Calculated properties

Task: estimate the optPBE-vdW result for Sc2ZnO4 (R3m).
Answer: calculated max. energy gap near E_F 3.577 eV and calculated E_LUMO − E_HOMO 3.577 eV

Q: What does DFT-PBEsol give for the (11-20) Ru2RhCoAl4 surface (R3m) (slab thickness = 8.3 Å)?
A: The surface energy γ is 2.53 J/m².

Task: estimate the TASK result for NbMnFeAl (F-43m).
Answer: calculated bandgap 0.00 eV

Task: estimate the HISS result for the (101) surface of K2OsO2Cl4 (I4/mmm) (10.8 Å film).
Answer: calculated minimum vertical band gap 4.181 eV